We ran HISS on In-site Al with added F close to the a-HfO2/a-In2O3 interface (6.7 Å into the amorphous In2O3 from interface 1) (remark: one site in one model; the glass itself may hold the carrier; includes a wider rearrangement of the stack; involves a charge at which the stack's own anions bond to each other; the same calculation in HSE06 missed its lab check) and found that its E(+1/-1) − E_V, with E_V of amorphous In2O3 is 2.22 eV.